At the PBEsol level, AlInSeTe2 in a single α-In2Se3-type layer with bottom-up stacking Te, Al, Se, In, Te (polar AbBaC stacking held at the lattice of the polar form, whose tetrahedral metal is at the bottom) (remark: not checked against measurements; the gap closes away from the polar form, so it's sensitive to the k-mesh) shows a total energy minus that of the polar structure of 13.08 meV per 5-atom cell.

At the PBEsol level, an α-In2Se3-type monolayer of In2S2Se (S-In-S-In-Se from the bottom) (the polar form is the one with its fourfold metal below, in the reversed form with its fourfold metal above, on the polar form's lattice) (remark: not checked against measurements) shows a total energy minus that of the polar structure of 0.10 meV per 5-atom cell and an electrostatic potential jump across the slab, top minus bottom vacuum of 1.625 V.

At the PBEsol level, single-layer α-In2Se3-structured AlInSe3 with atomic planes Se/Al/Se/In/Se from the bottom up (polar form taken as the one with the 4-coordinated metal below, here a different polar stacking, AbBaC, on its own optimized lattice) (remark: not checked against measurements) shows a total energy minus that of the polar structure of -2.40 meV per 5-atom cell.